Computed values

Calculations on a neutral Cs-site vacancy (site 1 of 3) in Cs3KS2 (P-4m2, no. 115) (supercell of 24 atoms) with r2SCAN meta-GGA yield a mean outward shift of the defect site's first shell of neighbours of 0.139 Å and a largest shift of a host atom of 0.282 Å.